Simulation summary

Formula  Symmetry  Case  Theory  Remark  Result
amorphous indium gallium zinc oxide with an atomic ratio of In:Ga:Zn = 10:1:1  -  O atom (bonded to 3 In and 1 Ga; 3.76 Å from the defect) at an O vacancy holding two H (charge 0; as two H on metals; the missing O was bonded to 2 Ga and 1 Zn; nearest metals Ga at 1.6 Å, Ga at 2.1 Å, Zn at 2.1 Å, Ga at 3.2 Å and In at 3.5 Å)  r2SCAN  such values missed their lab check; a learned potential made the glass; includes a lasting rearrangement of the glass; the sign means little, as η is near 1  oxygen-17 quadrupolar coupling C_Q -2.43 MHz; electric-field-gradient (EFG) asymmetry η 0.96
quartz (O₂Si)  P3₂21  aluminum–sulfur defect pair (Al_{Si}–S_{O}), most favourable atomic arrangement for each defect charge  r2SCAN  not checked against measurements  (0/-) charge transition level above the VBM 2.20 eV; d(ET − EV)/dp, 0/-1 level 50 meV/GPa; d(EC − ET)/dp, 0/-1 level 43 meV/GPa
monoclinic HfO₂  P2₁/c  barium–niobium defect pair (Ba_{Hf}–Nb_{Hf}), charge -2, spin 1/2, about C1 symmetry, nucleus: Hf with 7 O at 2.05 to 2.23 Å, 3.37 Å from the atom with the most spin  r²SCAN on HSE06 geometries  hardly checked against measurements for such a metal; the isotropic part lacks core polarization  isotropic hyperfine coupling constant of ¹⁷⁷Hf 16.1 MHz; ¹⁷⁷Hf anisotropic hyperfine parameter b (A∥ = a + 2b) 0.26 MHz
sapphire (Al₂O₃)  -  tellurium at the oxygen position, total spin moment of 1 μB in the -1 charge state and 0 μB in the -2 charge state  HSE06  one charge is never the lowest (negative U); such energies were too low in their lab check  vertical optical transition energy for electron ionization at q = -2 2.31 eV; vertical PL energy, valence band hole captured by the defect at q = -2 5.80 eV